Computed values

Q: What does RPBE//rev-vdW-DF2 give for CH3O* on O-precovered Ru(0001), 9.8 O nm⁻² (1.02 nm² surface supercell) (remark: the same calculation in rev-vdW-DF2 missed its lab check on clean surfaces)?
A: The E_f [CH4(g)/H2O(g)/H2(g) reference] is 1.54 eV and the ΔE_ads relative to the clean surface (positive = weaker adsorption) is 0.36 eV.

Q: What does rev-vdW-DF2 give for H(ads) on Mo(321) predosed with Si to 5.4 atoms per nm² (1.11 nm² surface supercell) (remark: this method missed its lab check on clean surfaces)?
A: The energy of formation from H2(g) is -0.65 eV and the ΔE_ads relative to the clean surface (positive = weaker adsorption) is 0.11 eV.

Q: What does r²SCAN give for interstitial O near the Si(111)/SiO2 interface (depth 0.6 Å into Si measured from interface 1, 2 Si neighbours bonded at charge 0, 2 Si at charge -2, Fermi energy at the Si VBM, O2-molecule reference) (remark: one site in one model; not checked against measurements)?
A: The ΔHf (q = 0) is -3.92 eV.

Q: What does optB88-vdW//rev-vdW-DF2 give for rhodium cyclo[C(CH2)CHCHCHCH] fragment on Rh(211) with a 5.6 O/nm² precoverage (1.07 nm² surface supercell) (remark: the same calculation in rev-vdW-DF2 missed its lab check on clean surfaces; the search may have missed a lower arrangement of the layer)?
A: The energy of formation from Rh(s), CH4(g) and H2(g) is 5.05 eV.

Task: estimate the rev-vdW-DF2 result for HfH(cyclo[CCHCHCHCH])Cp(NH) adsorbed on Hf/N-terminated HfN(100) (remark: this method missed its lab check).
Answer: E_f (vs. Hf(s), CH4(g), NH3(g), H2(g)) 5.98 eV

Task: estimate the optB88-vdW//rev-vdW-DF2 result for SiH3SiH2 adsorbed on Si-terminated Mo3Si(110) precovered with 5.9 I per nm² (1.35 nm² cell) (remark: the same calculation in rev-vdW-DF2 missed its lab check on clean surfaces).
Answer: reaction energy of formation from gaseous SiH4 and gaseous H2 0.14 eV

Q: What does optB88-vdW//rev-vdW-DF2 give for CH3N(CH2)CH2 on η2-CuAl(001) with mixed Al/Cu termination (cell axes ordered b < c < a) (remark: the same calculation in rev-vdW-DF2 missed its lab check)?
A: The E_f [CH4(g)/NH3(g)/H2(g) reference] is 1.57 eV.

Q: What does r2SCAN+rVV10//rev-vdW-DF2 give for TiCp adsorbed on Si/Ti-terminated Ti5Si3(0001) (remark: the same calculation in rev-vdW-DF2 missed its lab check; run without spin, with rev-vdW-DF2's change with spin added)?
A: The energy of formation from Ti(s), CH4(g) and H2(g) is 3.80 eV.